rev-vdW-DF2 gives BC(ads) on Ru(0001) a net Bader charge of the adsorbate of -0.64 e, a work-function difference between the surface with and without the adsorbate, one adsorbate per 1.02 nm² of 0.07 eV and a highest harmonic vibrational frequency of the adsorbate of 1019 1/cm.